We ran LDA on a two-dimensional crystal of ordered Zr0.5Ti0.5Se2 (+0.5% equibiaxial in-plane strain) and found that its calculated band gap E_g is 0.00 eV. We ran PBEsol0 on LiAlCl4 (P-42c) and found that its calculated band gap E_g is 7.62 eV. When MnFePtNi (Pmmm) (biaxially strained by +2.4% in the (010) plane) is calculated with PBEsol, the calculated band gap E_g is 0.00 eV. We ran PW91 on PdNi3GeSi3 (Pm) (biaxially strained by -2.25% in the (100) plane) and found that its calculated band gap E_g is 0.00 eV.